Simulation summary

Calculations on FrNaPo (P4/nmm) with r2SCAN + spin-orbit coupling yield a valence-band spin splitting of 0.00 meV, a coefficient α of the SOC-induced valence-band spin splitting of 0.00 eV Å, a spin splitting of the conduction band of 0.00 meV and a spin-splitting coefficient α for conduction electrons of 0.00 eV Å. With r2SCAN, we obtain for V3Fe (Fm-3m) an ε_1 at 633 nm of 0.77 and a dielectric loss factor ε″ at 633 nm wavelength of 34.